Simulation summary

1. AsMg₃N [P4/mbm, #127]: r2SCAN effective mass of conduction electrons within the a–b plane 0.40 m₀, electron effective mass along c 0.25 m₀
2. C₇H₁₂AgNO₃S [C2, #5]: r2SCAN+rVV10 electron effective mass along b 1.5 m₀, me*[100] 2.3 m₀
3. O₈SmTlW₂ [C2/c, #15]: r2SCAN effective mass of electrons at an angle of 20° to the normal of the ab plane 1.0 m₀, effective mass of electrons at an angle of 20° to the crystallographic a axis 2.5 m₀, electron effective mass along b 5.0 m₀
4. GdKO₈Se₂ [P3̄m1, #164]: r2SCAN effective mass of conduction electrons within the a–b plane 0.60 m₀, electron effective mass along c 1.1 m₀